Formula & Case & Theory & Remark & Result \\
\hline
amorphous InGaZnO4 (a-InGaZnO4) & O atom (neighbours Ga at 1.89 Å (which has 4 O), Zn at 2.00 Å (4 O), Zn at 2.12 Å (4 O), Zn at 2.13 Å (4 O); 2.41 Å from the defect) at an O vacancy (charge 0; the missing O was bonded to 1 In and 3 Zn; nearest metals In at 1.5 Å, Zn at 2.0 Å, Zn at 2.1 Å, Zn at 2.2 Å and Ga at 3.9 Å) & r2SCAN ΔSCF & not checked against measurements; a learned potential made the glass & ΔBE(O 1s) relative to the O mean in the defect-free film 0.61 eV \\
OH-terminated α-cristobalite SiO2(101) (4.9 single silanols/nm²) & etch step (*CH2)2(*O)SiF + HF(g) + HF(g) → (*CH2)(*O)SiF2 + *CH3 + HF(g) (HF breaking the Si-C back bond, with a second HF as the proton's relay; CH2 in place of two of the site's O neighbours), 1.63 nm² cell & rev-vdW-DF2//r2SCAN+rVV10 & r2SCAN+rVV10 missed its lab check on barriers & intrinsic barrier from the adsorbed state 2.48 eV; TS energy relative to separated reactants 1.33 eV; reverse activation energy from the adsorbed products 2.49 eV \\